{"formula": "rock-salt YN", "sg": "Fm-3m", "case": "(001) surface, 12.3 Å film", "xc": "HSE06@PBE", "electron affinity [eV]": 2.6}
{"formula": "tetragonal GeO2(1 1 0)", "case": "15.9 Å film", "xc": "r2SCAN meta-GGA", "electron affinity [eV]": 6.5}
{"formula": "galena (PbS)", "case": "(1 1 0) facet, 12.5 Å film", "xc": "HSE06 hybrid DFT", "electron affinity [eV]": 3.3, "measured": "PbS (Fm-3m): electron affinity 4.6 eV (300 K)"}
{"formula": "2H-GaSb(11-20)", "case": "4.3 Å film", "xc": "revPBE+D3(BJ)", "electron affinity [eV]": 3.7, "measured": "GaSb (zinc blende, F-43m): electron affinity 4.06 eV"}
{"formula": "WSSe", "sg": "P-3m1", "case": "2D sheet, 3 layers", "xc": "DFT-LDA", "remark": "doubtful", "electron affinity [eV]": 4.2}
{"formula": "anatase TiO2(1 1 0)", "case": "12.0 Å film", "xc": "r²SCAN+rVV10", "electron affinity [eV]": 4.4, "measured": "TiO2 (anatase, I41/amd): electron affinity 3.9 eV"}
{"formula": "HfTiS2Se2", "sg": "P2/m", "case": "sheet, 1 layer", "xc": "r²SCAN+D3(BJ)", "electron affinity [eV]": 5.6}
{"formula": "BiSbSeTe2", "sg": "R3m", "case": "2D sheet, 3 layers", "xc": "r2SCAN meta-GGA", "remark": "doubtful", "electron affinity [eV]": 4.6}
{"formula": "AlGaInAs3(11-20)", "sg": "P3m1", "case": "6.2 Å film", "xc": "r2SCAN meta-GGA", "electron affinity [eV]": 4.7}
{"formula": "Bi2Sb4Te9", "case": "sheet", "xc": "r2SCAN meta-GGA", "electron affinity [eV]": 4.3}
{"formula": "SnSO4", "case": "2D sheet", "xc": "DFT (PBE)", "electron affinity [eV]": 3.3}
{"formula": "AlCl3", "sg": "C2/m", "case": "2D sheet, 2 layers", "xc": "PBE0@PBE", "electron affinity [eV]": 1.6}